First-principles data

According to ωB97M-V//ωB97X-D3(BJ), Br⁻ formation from gaseous SiOFBr by electron-induced ion-pair dissociation, leaving SiOF⁺ (remark: not checked against measurements) has a thermochemical threshold energy at 0 K of 10.45 eV.
According to hybrid DFT (HSE06), oxygen vacancy near the a-SiO2/a-InGaZnO4 interface (at a depth of 0.7 Å in amorphous InGaZnO4 from interface 2, with 1 In, 1 Si and 1 Zn nearest neighbors) (remark: one site in one model; one charge is only metastable; the glass itself may hold the carrier; a lower structure may be missing; this method missed its lab check) has a transition level above valence band of amorphous SiO2 (+2/0) of 4.37 eV and a transition level below conduction band of amorphous SiO2 (+2/0) of 3.10 eV.
At the transition-state theory on rev-vdW-DF2//r2SCAN+rVV10 level, the reaction O-H* + MoO2Cl2 → O-MoO2Cl* + HCl at a full inhibitor layer of butyl(dimethylamino)dimethylsilane (bound by SiMe2(nBu)(NMe2) + H* → SiC6H15* + C2H7N; 2.7 per nm²) on amorphous Al2O3 with 7.2 OH per 100 Å² of surface (supercell area 1.11 nm², p_gas = 10 Pa) (remark: not checked against measurements; one patch of a glass that a learned potential made; the slab has a lower form; with estimated vibrations) shows a Arrhenius activation energy of the reaction from the adsorbed state (400 °C) of 1.76 eV, a log10 of the rate constant of the reaction from the adsorbed state in s⁻¹ (400 °C) of -1.7, a log10 of the reverse rate constant in s⁻¹ (400 °C) of 11.1 and a log10 of the reaction probability per collision (400 °C) of -16.5.
According to r2SCAN with a full core hole, an O atom (neighbours Zn at 1.87 Å (which has 4 O), In at 2.06 Å (5 O), In at 2.13 Å (6 O)) in InGaZnO4 (amorphous, low density, 5.53 g/cm³) (pristine structure from quench run 2, 1 eV line broadening, absolute energy scale set by the measured peak of ZnO) (remark: such values missed their lab check; a learned potential made the glass) has an onset of the O K-edge absorption (where the cross-section reaches 0.25 Mb) of 531.63 eV, a centroid of the O K-edge absorption (over 528 to 548 eV) of 538.26 eV, a peak energy of the O K-edge absorption (1st of 2 peaks) of 533.1 eV and a peak energy of the O K-edge absorption (2nd of 2 peaks) of 537.4 eV.
At the rev-vdW-DF2 level, surface decomposition of CHOH* to HCO* + H* on the Si termination of NiSi2(111) (remark: this method missed its lab check) shows an activation barrier from the adsorbed reactant of 0.43 eV.
According to PBEsol + Boltzmann transport with a constant mean free path, the Ca-Tl compound Ca3Tl5 (space group Cmcm) (at the r2SCAN equilibrium geometry, lattice constants ordered b < a < c) (remark: the same calculation in r2SCAN missed its lab check; a component's sign depends on the scattering that is assumed) has an ordinary weak-field Hall coefficient at 295 K (negative if electron-like) (field along a) of -5.30 ×10⁻¹⁰ m³/C, an ordinary weak-field Hall coefficient at 295 K (negative if electron-like) (field along b) of 3.56 ×10⁻¹⁰ m³/C, an ordinary weak-field Hall coefficient at 295 K (negative if electron-like) (field along c) of 1.40 ×10⁻¹⁰ m³/C and an ordinary weak-field Hall coefficient at 295 K (negative if electron-like) (averaged over directions) of -0.114 ×10⁻¹⁰ m³/C.
According to r2SCAN+rVV10, wurtzite-type Al0.67Sc0.33N with lutetium substituted on 8.33% of the cation sites (0 GPa, Al28Sc16Lu4N48 quasirandom supercell, single configuration, one polar domain) (remark: this method missed its lab check) has a piezoelectric constant d33 of 29.5 pm/V, a piezoelectric constant d31 of -10.8 pm/V, a piezoelectric constant d15 of -2.4 pm/V and a piezoelectric constant d33,f of a clamped film (along c) of 14.03 pm/V.
According to ωB97M-V/SMD//B3LYP-D4, Si-C bond breaking by aqueous F⁻ etchant on SiC or SiCO (both represented by the SiF3-CH2SiH3 cluster) (microsolvated by 3 extra waters, 1 mol/L etchant, associative route) (remark: this method missed its lab check) has an electronic energy of the reactant complex relative to the separated reactants of -21.2 kJ/mol, an electronic energy of the first intermediate relative to the separated reactants (adduct) of -80.5 kJ/mol, an electronic energy of the second transition state relative to the separated reactants (Si-O forms) of -62.1 kJ/mol, an electronic energy of the second intermediate relative to the separated reactants (adduct) of -71.9 kJ/mol, an electronic energy of the third transition state relative to the separated reactants (Si-C breaks and H transfer) of 43.6 kJ/mol and an electronic energy of the product complex relative to the separated reactants of -169.8 kJ/mol.